Calculated properties

[DFT (r2SCAN)] monoclinic Ba3MgAu (C2/m): theoretical band gap with SOC = 0.00 eV
[DFT (r2SCAN)] Rh2Ir2Pt (P-3m1): theoretical band gap with SOC = 0.00 eV
[DFT (r2SCAN)] tetragonal Mg2IrGe2 (P4/mbm): theoretical band gap with SOC = 0.00 eV
[DFT (r2SCAN)] orthorhombic CaPt2Ga5 (Immm): theoretical band gap with SOC = 0.00 eV
[hybrid DFT (HSE06)] monoclinic Cu8TeS4 (Cm): theoretical band gap with SOC = 0.00 eV
[DFT (r2SCAN)] monoclinic Ti3BTe (P21/m): theoretical band gap with SOC = 0.00 eV
[DFT (r2SCAN)] hexagonal Ti4AuSnN2 (P-6m2): theoretical band gap with SOC = 0.00 eV
[DFT (r2SCAN)] monoclinic Ba3Ga2Sn4 (C2/m): theoretical band gap with SOC = 0.00 eV
[DFT (r2SCAN)] monoclinic CuAu6Sn (C2/m): theoretical band gap with SOC = 0.00 eV
[DFT (r2SCAN)] tetragonal HfPt4Cu3 (I4/mmm): theoretical band gap with SOC = 0.00 eV
[DFT (r2SCAN)] HfZr2Al4C6 (R-3m): theoretical band gap with SOC = 0.00 eV
[DFT (r2SCAN)] tetragonal VW2Ir9 (P4/mmm): theoretical band gap with SOC = 0.00 eV